Calculated properties

Q: What does r²SCAN give for MgZrTeO6 (P-31c) (at 300 K)?
A: The median phonon mean free path for heat conduction is 25 nm, the median group velocity vg of the heat carriers is 3.2 km s⁻¹ and the median τ of heat-carrying phonons is 5.8 ps.